First-principles data

Crystal, Symmetry, Functional, Mean electron mass [electron masses]
6H-CsF3Ni, -, r²SCAN+U, 6.20
F6IrNaTl2, "Fm-3m, No. 225", r²SCAN, 0.56